Q: What does r2SCAN meta-GGA give for V2CrAl (P4/mmm)?
A: The permittivity at 633 nm (ε1) is 19 and the permittivity at 633 nm (ε2) is 35.

Q: What does r2SCAN+rVV10 give for C22H26Br2CuN2O4 (P-1)?
A: The mean Bader basin volume (N) is 11.6 Å³, the mean Bader basin volume (H) is 6.2 Å³, the mean Bader basin volume (Cu) is 11.0 Å³, the mean Bader basin volume (C) is 9.4 Å³, the mean Bader basin volume (O) is 15.3 Å³ and the mean Bader basin volume (Br) is 33.6 Å³.